formula & system & method & remark & (+4/+2) charge transition level above the VBM of orthorhombic Hf$_{0.5}$Zr$_{0.5}$O$_{2}$ [eV] \\
\hline
an O vacancy with added 2 H near the interface of orthorhombic Hf0.5Zr0.5O2(100) on amorphous SiO2 & 0.7 Å into the orthorhombic Hf0.5Zr0.5O2 from interface 1 & r²SCAN & one site in one model; the passivant doesn't stay bonded at the defect; its depth differs with its charge; the same calculation in HSE06 missed its lab check & 1.85 \\